Computed values

| Formula | Space group | System | Functional | Remark | Result |
|---|---|---|---|---|---|
| SnGe2SiSe8 | P2 | - | hybrid DFT (HSE06) | - | computed widest DOS gap near the Fermi level EF 2.599 eV; computed HOMO-LUMO gap 2.599 eV |
| Ta₂Mn₃Ge | P6₃/mmc | neutral Ta vacancy (V_Ta), 36 atoms/cell | PBEsol+DMFT | - | largest lasting magnetic moment of any d shell in the paramagnetic regime 1.225 μB; maximum instantaneous local moment of a d shell 2.330 μB |
| TaW₃Se₆Te₂ | P3m1 | substitutional As on the Se site (As_Se) (site 6 of 6), 1/18 substitution | MS0 | - | DOS near EF (about ±0.4 eV) 0.350 states/eV per atom |
| CaFe₃O₄ | Pm-3m | - | PET-OMat-S (machine-learned potential) | - | K0 127 GPa |
| (0 1 0) InAlSe₂ surface | P-1 | d_slab = 15.1 Å | DFT (r2SCAN) | - | specific surface energy 0.1 J/m² |
| (1 0 1) TiNiCu₂ surface | P4/nmm | d_slab = 8.8 Å | DFT (LDA) | - | work function Φ 4.9 eV |
| (0 0 1) ZrVGe surface | I4/mmm | d_slab = 21.6 Å | vdW-DF-C09 | doubtful: it includes the strain energy of another functional's geometry | specific surface energy 2.1 J/m² |
| (1 1 0) Ti₃Co₅Al₂ surface | P4/mmm | d_slab = 4.1 Å | DFT (r2SCAN) | doubtful | DOS near EF (about ±0.2 eV) 0.832 states/eV per atom; spin polarisation near the Fermi level -21.66 %; largest atomic spin magnetic moment 1.221 μB |
| Zr₄InGe | P4/mcc | - | r2SCAN+D3(BJ) | - | DOS near EF (about ±0.4 eV) 0.771 states/eV per atom |
| SrIr₂O₆ | P-31m | substitutional Pt on the Ir site (Pt_Ir), 1/6 substitution | MS0 | - | DOS near EF (about ±0.4 eV) 0.532 states/eV per atom; spin polarisation near the Fermi level -9.69 %; net magnetic moment of the simulation cell (spin only) 3.304 μB; largest atomic spin magnetic moment 0.715 μB |
| Hf₄C₃O | Cmmm | substitutional N on the C site (N_C) (site 1 of 2), 1/12 substitution | PET-OMat-S (machine-learned potential) | - | ΔE_sub -1.4 eV |
| HfZrSn | Pnma | - | MACE-MPA-0 (machine-learned potential) | - | Voigt–Reuss–Hill shear modulus 37.48 GPa; E_Hill 100.5 GPa; ν (Hill average) 0.341; polycrystalline P-wave velocity 3.996 km/s; S-wave velocity of the polycrystalline material 1.965 km/s; elastic Debye temperature θD 233.9 K |